Calculated properties

Si: the Si(001) surface with 3 N and 2 H added, structure 74734b by PBEsol => energy change from the start -0.42 eV